First-principles data

Q: What does PBEsol give for a nanosheet of Sb2Se3 (antimony selenide)?
A: The E_vac − E_CBM is 4.56 eV.

Task: estimate the SCAN result for a nanosheet of GeSSe (P3m1) (4 layers thick) (remark: doubtful: the smearing may have much effect on the result).
Answer: E_vac − E_CBM 5.58 eV

Q: What does PBE give for rock-salt lead sulfide(001) (14.6 Å thick layer)?
A: The E_vac − E_CBM is 3.31 eV.
In experiments on PbS (Fm-3m), the electron affinity is 4.6 eV (300 K).

Q: What does PBEsol give for a nanosheet of InGa5Se6 (remark: doubtful)?
A: The E_vac − E_CBM is 3.89 eV.

Q: What does HSE06@PBE give for rutile germanium dioxide(101) (9.7 Å thick layer)?
A: The E_vac − E_CBM is 5.27 eV.

Q: What does LDA give for ferroelectric lithium niobate(11-20) (7.6 Å thick layer)?
A: The E_vac − E_CBM is 4.74 eV.
Measurements on LiNbO3 (R3c) find an electron affinity of 1.5 eV.

Q: What does MS2 give for the (11-20) surface of Cd2SSe (P3m1) (4.2 Å film)?
A: The E_vac − E_CBM is 3.64 eV.

Task: estimate the HSE06@PBE result for a (110)-oriented surface of CsI (cesium iodide) (Fm-3m) (13.5 Å thick layer).
Answer: E_vac − E_CBM 1.39 eV
Experiment gives CsI (Pm-3m) an electron affinity of 0.1 eV.

Task: estimate the LDA result for the (11-20) surface of Sn2SiGe3 (P3m1) (4.2 Å film, hydrogen-capped).
Answer: E_vac − E_CBM 3.01 eV

Q: What does r²SCAN give for MgZn2O3(110) (Cmc2_1) (9.7 Å thick layer)?
A: The E_vac − E_CBM is 3.43 eV.

Task: estimate the r²SCAN result for a nanosheet of WSSe (P-3m1) (4 layers thick).
Answer: E_vac − E_CBM 3.58 eV

Task: estimate the HSE06@PBE result for Pb5Se4Te(100) (C2/m) (6.3 Å thick layer).
Answer: E_vac − E_CBM 3.94 eV

Q: What does PBE+D3(BJ) give for B1 sodium chloride(110) (16.1 Å thick layer)?
A: The E_vac − E_CBM is 1.96 eV.
In experiments on NaCl (Fm-3m), the electron affinity is 0.5 eV.

Task: estimate the rSCAN result for hexagonal lithium peroxide(11-20) (7.9 Å thick layer).
Answer: E_vac − E_CBM 2.54 eV

Task: estimate the HSE06 result for a neutral Mo vacancy in a sheet of MoS2 (under -2.4% of biaxial strain in its plane, 36-atom cell).
Answer: E_vac − E_CBM 5.35 eV

Q: What does WC give for Zn2STe(11-20) (R3m) (4.0 Å thick layer)?
A: The E_vac − E_CBM is 2.83 eV.

Q: What does RPBE give for Cd5SSe4(11-20) (R3m) (4.3 Å thick layer)?
A: The E_vac − E_CBM is 3.52 eV.

Task: estimate the PBE+D3(BJ) result for Li2AgBr3(010) (C2/m) (18.0 Å thick layer).
Answer: E_vac − E_CBM 3.30 eV

Task: estimate the PBEsol result for Ga2Al2SiO8(001) (C2/m) (15.0 Å thick layer).
Answer: E_vac − E_CBM 5.13 eV

Q: What does HSE06@PBE give for LiNO2(110) (Imm2) (13.9 Å thick layer)?
A: The E_vac − E_CBM is 3.55 eV.

Task: estimate the PBEsol result for a sheet of PtSSe (remark: doubtful).
Answer: E_vac − E_CBM 4.10 eV

Q: What does PBEsol give for GaAlN2(11-20) (R3m) (7.8 Å thick layer)?
A: The E_vac − E_CBM is 3.76 eV.

Task: estimate the HSE06@PBE result for a nanosheet of 3R-MoSSe (R3m) (2 layers thick) (remark: doubtful).
Answer: E_vac − E_CBM 3.20 eV

Q: What does HSE06@PBE give for the (11-20) surface of A-type Y2O3 (P-3m1) (3.7 Å film)?
A: The E_vac − E_CBM is 1.58 eV.
Measurements on Y2O3 (Ia-3) find an electron affinity of 1.84 eV.